hybrid DFT (HSE06) gives the FeCr4Nb5 (101) surface in P4/mmm (d_slab = 9.0 Å) a vacuum work function of 3.88 eV. DFT-PBEsol gives the Sc4CNO2 (100) surface in I4/mmm (d_slab = 6.7 Å) (remark: doubtful) a vacuum work function of 2.50 eV. DFT-PBEsol gives the SnAu9 (100) surface in C2/m (d_slab = 18.6 Å) a vacuum work function of 5.19 eV. DFT-PBEsol gives the Mo3Ti4 (001) surface in C2/m (d_slab = 10.4 Å) a vacuum work function of 3.92 eV. r2SCAN+SOC predicts that the MoTiC (11-20) surface in R3m (d_slab = 7.5 Å) has a vacuum work function of 3.32 eV. DFT (r2SCAN) predicts that the NiSe (100) surface in P42/mnm (d_slab = 9.6 Å) has a vacuum work function of 5.48 eV. DFT (r2SCAN) gives the Ni5SrP2 (100) surface in Immm (d_slab = 9.1 Å) a vacuum work function of 3.69 eV. r2SCAN+rVV10 predicts that the PdTi5 (110) surface in P4/mmm (d_slab = 6.1 Å) has a vacuum work function of 4.03 eV. hybrid DFT (HSE06) predicts that the AuZr3Hf3Sb2 (10-10) surface in P-62m (d_slab = 13.3 Å) has a vacuum work function of 4.06 eV. HISS predicts that the Ta4CN (010) surface in C2/m (d_slab = 9.3 Å) has a vacuum work function of 3.55 eV. DFT (r2SCAN) gives the (110) surface of Ti3IrCo2 in P4/mmm (8.3 Å film) (remark: doubtful) a vacuum work function of 4.25 eV. DFT (LDA) predicts that an atomically thin sheet of SiTe in P-3m1 (2 ML) (remark: doubtful) has a vacuum work function of 3.82 eV. rVV10 gives an atomically thin sheet of VZr2Hf2Se10 in C2/m (thickness 1 layer) a vacuum work function of 5.67 eV. hybrid DFT (HSE06) gives the (111) surface of Y2FeGa6 in Fm-3m (19.8 Å film) (remark: doubtful) a vacuum work function of 4.27 eV. DFT-PBEsol gives the (001) surface of RuGa2 in Fddd (13.0 Å film) a vacuum work function of 4.48 eV. hybrid DFT (HSE06) gives the PtMo2Nb (110) surface in Ama2 (d_slab = 6.1 Å) a vacuum work function of 4.20 eV.